First-principles data

Calculations on AuZr4GeC2 [#187] with r2SCAN yield an EFG tensor eigenvalue Vzz for C of 0.05 ×10²¹ V/m².

Calculations on Pd2PtCu2Au2 intermetallic [#12] with r2SCAN yield an EFG tensor eigenvalue Vzz for Pt of -6.70 ×10²¹ V/m² and a platinum electric field gradient (EFG) asymmetry parameter of 0.28.

With r2SCAN+rVV10, we obtain for Cs2HgCdBr6 (cesium mercury cadmium bromide) [#14] an EFG tensor eigenvalue Vzz for Hg of -12.7 ×10²¹ V/m² and a mercury electric field gradient (EFG) asymmetry parameter of 0.58.

Calculations on ordered Pt2Ge0.5Si0.5 [#123] with r2SCAN yield an EFG tensor eigenvalue Vzz for Pt of 12.7 ×10²¹ V/m² and a platinum electric field gradient (EFG) asymmetry parameter of 0.16.